DFT (r2SCAN) predicts that Na2CdO2 [I41/acd] has a magnetization M of 0.00 μB/atom.
hybrid DFT (HSE06) gives RhVO4 [Cm] a calculated band-gap energy of 1.09 eV.
DFT (PBE) predicts that InHfTaO6 [P-1] has a ρ of 8.33 g/cm³, an energy above the convex hull of competing phases of 31 meV per atom and an E_coh per atom of 6.64 eV per atom.
r2SCAN+rVV10 gives CsTlF4 [P4/mmm] a mean atomic volume of 21.2 A^3/atom.
r2SCAN+U gives CrTiTaO6 [P42nm] a shear modulus of 114 GPa and a Young modulus of 295 GPa.
hybrid DFT (HSE06) predicts that NiGaO(AsO4) [C2/c] has a mean atomic volume of 11.4 A^3/atom.
DFT (r2SCAN) predicts that TiCrH4 [P4/mmm] has a largest local moment of 2.48 μB, a spontaneous magnetization of 0.74 T, an unsigned degree of spin polarisation at E_F of 4 % and an energy change from FM to the most stable non-FM ordering of 48 meV per magnetic atom.
DFT (r2SCAN) gives ThCrH8 [Amm2] an energy above the convex hull of competing phases of 49 meV per atom and a total DOS at the Fermi energy of 0.05 per eV per atom.
an independent-particle absorption spectrum (r2SCAN, shifted to HSE06's gap) predicts that CaLu2O4 [Fd-3m] (gap: HSE06, wavelength: 589, thickness: 500) has a calculated absorption onset relative to the band gap of 0.10 eV, a polarization anisotropy of the absorption onset of 0.00 eV, an α(589 nm) of 0.00 per μm, a maximum theoretical power conversion efficiency (PCE) of a solar absorber layer 500 nm thick of 0.0 %, a refractive index n (λ = 589 nm) of 1.89 and a birefringence value (Δn) at λ = 589 nm of 0.000.
DFT (r2SCAN) predicts that Fe2Co2Rh [R-3m] has a ΔE_f of -0.13 eV per atom.
DFT (r2SCAN) predicts that Ni3Si(BO3)2(CO3)2 [R-3] (remark: the magnetic order is undecided) has a magnetization M of 0.10 μB/atom.
DFT (PBE) predicts that NaF [I4/mcm] has a ρ of 1.98 g/cm³ and an E_coh per atom of 3.78 eV per atom. Experimentally, NaF (Fm-3m) has a cohesive energy of 760 kJ/mol (atomization energy of the solid, per formula unit). Experimentally, NaF (NaCl structure, Fm-3m) has a density of 2.802 g/cm³.
DFT (PBE) predicts that Li2CrCl4 [Cmmm] has a magnetization M of 0.00 μB/atom.
DFT (PBE) predicts that cubic perovskite CsCaF3 has a ρ of 3.97 g/cm³, an energy above the convex hull of competing phases of -22 meV per atom and an E_coh per atom of 4.68 eV per atom.
DFT (PBE) gives TlPd2Se3 [P-3m1] a calculated band-gap energy of 0.19 eV.
hybrid DFT (HSE06) gives NaAlP2 [I-4m2] a calculated band-gap energy of 0.00 eV.
r2SCAN+rVV10 gives La2AgInSe3S2 [Cmc21] a ρ of 6.19 g/cm³, an energy above the convex hull of competing phases of 54 meV per atom and an E_coh per atom of 4.72 eV per atom.
DFT (r2SCAN) gives TlCu2VO4 [P42/n] a ΔE_f of -1.41 eV per atom.
r2SCAN+U predicts that UB2O6 [C2/c] has a ρ of 5.01 g/cm³ and an energy above the convex hull of competing phases of -40 meV per atom. In the lab, it shows a density of 5.1 g/cm³ (calculated from X-ray cell, X-ray diffraction).
DFT (PBEsol) gives NaLaO2 [Pmmn] a magnetization M of 0.00 μB/atom.
hybrid DFT (HSE06) gives PbHfF6 [P-31c] a magnetization M of 0.00 μB/atom.
hybrid DFT (HSE06) predicts that Mg2BeSe3 [Cmc21] has a calculated band-gap energy of 3.95 eV.
DFT (r2SCAN) gives Na2AgBiO4 [P2/c] a ΔE_f of -1.15 eV per atom.
DFT (r2SCAN) gives TlSc5S8 [C2/m] a weight loss as sulfur in the first decomposition step of 3.3 %.
r2SCAN+U predicts that Sr2TiReO6 [P4/m] has a calculated band-gap energy of 1.29 eV.
DFT (r2SCAN) predicts that Zr2Ni2Sn [P42/mnm] has a K_0 of 145 GPa.
r2SCAN+rVV10 gives CsMn(OH)4 [P-1] a magnetization M of 0.00 μB/atom.
DFT (r2SCAN) predicts that Y2UO6 [P-3m1] has a calculated band-gap energy of 1.93 eV.
DFT (PBE) gives Nb7S12 [Pm] a mean atomic volume of 18.7 A^3/atom.
LAK gives K2Pd3Te4 [Fmmm] a calculated difference between the direct and fundamental band gaps (LAK) of 0.29 eV.
DFT (PBE) predicts that LuCo5 [P6/mmm] has a ΔE_f of -0.12 eV per atom.
DFT (r2SCAN) predicts that AuThNTe [P4/nmm] has a ΔE_f of -1.23 eV per atom.